Calculations on CrB-type GaLa with r²SCAN+rVV10 yield a density of 6.29 g/cm³, a cohesive energy of 4.32 eV/atom and a states at Fermi level of 0.674 per eV per atom. Calculations on TiN: the TiN(001) surface with 2 Cl and 1 H added, and 1 Ti removed, structure bf5c81 with PBEsol yield an energy from the start of -1.61 eV.